compound & symmetry & case & functional & remark & result \\
\hline
molybdenum phosphide & P$\bar{6}$m2, No. 187 & free-standing [0001] nanowire (d = 1.18 nm), periodic Mo$_{12}$P$_{12}$ cell of 24 atoms, current parallel to the wire, at 300 K & RPBE on rescaled r2SCAN geometries & not checked against measurements; functionals differ widely on its moments & conductivity relative to bulk at the same constant relaxation time 0.556; fraction of the ballistic conductance carried by the more conductive spin channel 50 % \\
cobalt disilicide & Fm$\bar{3}$m, No. 225 & suspended (110)-oriented film, 0.75 nm in thickness,, slab of 4 atomic layers, ordered F adlayer (5 atoms/nm²) on the top surface, 300 K, transport along [1$\bar{1}$0] & RPBE on rescaled r2SCAN geometries & not checked against measurements & conductivity relative to bulk at the same constant relaxation time 0.353 \\